DD-r2SCAN predicts that magnesium substituting for hafnium neighboring magnesium substituting for hafnium (Mg_Hf–Mg_Hf) in monoclinic hafnium(IV) oxide (most stable geometry for each charge state) (remark: not checked against measurements) has a relaxation volume (charge -2, Fermi level at the valence band top) of 1.9 Å³, a relaxation volume (charge -2, Fermi level at the conduction band bottom) of -0.6 Å³, a slope of the formation energy with tensile biaxial strain in the (001) plane (charge -2, Fermi level at the valence band top) of -21 meV/% and a slope of the formation energy with tensile strain under uniaxial stress along [100] (charge -2, Fermi level at the valence band top) of -113 meV/%.
HSE06 predicts that lanthanum substituting for yttrium neighboring an yttrium vacancy (La_Y–V_Y) in C-type yttrium sesquioxide (in the lowest-energy configuration along its migration path) (remark: a rival form or path lies close; not checked against measurements) has a relaxation volume (charge -3, Fermi level at the valence band top) of 22.4 Å³ and a relaxation volume (charge -3, Fermi level at the conduction band bottom) of 8.5 Å³.
r2SCAN predicts that an interstitial beryllium atom (Be_i) in zinc blende gallium monoarsenide (space group F-43m) (in the lowest-energy configuration along its migration path) (remark: this method missed its lab check) has a relaxation volume (charge +2, Fermi level at the valence band top) of 11.4 Å³ and a relaxation volume (charge +2, Fermi level at the conduction band bottom) of 46.9 Å³.
r2SCAN gives interstitial phosphorus diffusion in NbAl3 (niobium trialuminide) (space group I4/mmm) (P adjacent to 4 Al and 2 Nb at the highest saddle of the three-dimensional diffusion path, with host Al shifted out of lattice positions) (remark: rough, from a coarse k-mesh) a relaxation volume of 21.3 Å³.
r2SCAN gives an interstitial sulfur atom (S_i) in periclase (magnesium monoxide) (in the lowest-energy configuration along its migration path) (remark: a rival form or path lies close; not checked against measurements) a relaxation volume (charge 0) of 30.4 Å³.
HSE06 predicts that Cr on B's site in cubic BAs (space group F-43m) (in its lowest form at each charge) (remark: not checked against measurements) has a relaxation volume (charge 0) of 16.0 Å³, a slope of the formation energy with tensile biaxial strain in the (001) plane (charge 0, minimum over orientations) of -278 meV/%, a slope of the formation energy with tensile biaxial strain in the (001) plane (charge 0, maximum over orientations) of -194 meV/%, a slope of the formation energy with tensile strain under uniaxial stress along [110] (charge 0, minimum over orientations) of -205 meV/% and a slope of the formation energy with tensile strain under uniaxial stress along [110] (charge 0, maximum over orientations) of -67 meV/%.
DD-r2SCAN gives magnesium substituting for aluminum neighboring nitrogen substituting for oxygen (Mg_Al–N_O) in sapphire (aluminum(III) oxide) (most stable geometry for each charge state) (remark: not checked against measurements) a relaxation volume (charge 0) of 7.3 Å³.
HSE06 gives manganese substituting for gallium neighboring tin substituting for gallium (Mn_Ga–Sn_Ga) in α-gallium mononitride (most stable geometry for each charge state) (remark: not checked against measurements) a relaxation volume (charge +1, Fermi level at the valence band top) of 8.0 Å³, a relaxation volume (charge +1, Fermi level at the conduction band bottom) of 14.1 Å³, a slope of the formation energy with tensile biaxial strain in the (001) plane (charge +1, Fermi level at the valence band top) of -223 meV/%, a slope of the formation energy with tensile strain under uniaxial stress along [100] (charge +1, Fermi level at the valence band top, minimum over orientations) of -101 meV/% and a slope of the formation energy with tensile strain under uniaxial stress along [100] (charge +1, Fermi level at the valence band top, maximum over orientations) of -62 meV/%.
HSEsol gives aluminum substituting for silicon neighboring titanium substituting for hafnium (Al_Si–Ti_Hf) in zircon-type hafnium(IV) silicate (most stable geometry for each charge state) (remark: not checked against measurements) a relaxation volume (charge 0) of -1.7 Å³.
RPBE predicts that rhodium substituting for zirconium (Rh_Zr) in rock salt zirconium(III) nitride (remark: not checked against measurements) has a relaxation volume of 2.8 Å³, a slope of the formation energy with tensile biaxial strain in the (001) plane of -66 meV/% and a slope of the formation energy with tensile strain under uniaxial stress along [100] of -27 meV/%.
r2SCAN predicts that beryllium substituting for aluminum neighboring magnesium substituting for aluminum (Be_Al–Mg_Al) in w-aluminium nitride (most stable geometry for each charge state) (remark: the pair may not be bound; not checked against measurements) has a relaxation volume (charge -2, Fermi level at the valence band top) of 1.4 Å³, a relaxation volume (charge -2, Fermi level at the conduction band bottom) of -12.1 Å³, a slope of the formation energy with tensile biaxial strain in the (001) plane (charge -2, Fermi level at the valence band top) of -257 meV/%, a slope of the formation energy with tensile strain under uniaxial stress along [100] (charge -2, Fermi level at the valence band top, minimum over orientations) of -94 meV/% and a slope of the formation energy with tensile strain under uniaxial stress along [100] (charge -2, Fermi level at the valence band top, maximum over orientations) of -89 meV/%.
DD-r2SCAN gives Bi on Ge's site next to P on Ge's site in diamond-cubic Ge (space group Fd-3m) (in its lowest form at each charge) a relaxation volume (charge 0) of 12.5 Å³, a slope of the formation energy with tensile biaxial strain in the (001) plane (charge 0) of -75 meV/%, a slope of the formation energy with tensile strain under uniaxial stress along [110] (charge 0, minimum over orientations) of -62 meV/% and a slope of the formation energy with tensile strain under uniaxial stress along [110] (charge 0, maximum over orientations) of -12 meV/%.
r2SCAN gives an interstitial helium atom (He_i) in AlMo3 (space group Pm-3n) (lowest-energy site, He coordinated by 3 Mo and 2 Al) (remark: rough, from a coarse k-mesh) a relaxation volume of 6.4 Å³.
HSE06 gives interstitial Si in rhombohedral LaAlO3 (space group R-3c) (in the lowest form on its migration path) (remark: rough, as the host's stress is far from linear; depends on the cell's size; a rival form or path lies close; not checked against measurements) a relaxation volume (charge 0) of 23.3 Å³.
HSE06 predicts that titanium substituting for aluminum (Ti_Al) in cubic aluminium arsenide (most stable geometry for each charge state) (remark: not checked against measurements) has a relaxation volume (charge -1, Fermi level at the valence band top) of 9.4 Å³, a relaxation volume (charge -1, Fermi level at the conduction band bottom) of 12.8 Å³, a slope of the formation energy with tensile biaxial strain in the (001) plane (charge -1, Fermi level at the valence band top) of -46 meV/% and a slope of the formation energy with tensile strain under uniaxial stress along [110] (charge -1, Fermi level at the valence band top) of -23 meV/%.
r2SCAN predicts that an interstitial nitrogen atom (N_i) in bixbyite scandium sesquioxide (in the lowest-energy configuration along its migration path) (remark: a rival form or path lies close; not checked against measurements) has a relaxation volume (charge +3, Fermi level at the valence band top) of 12.9 Å³ and a relaxation volume (charge +3, Fermi level at the conduction band bottom) of 16.9 Å³.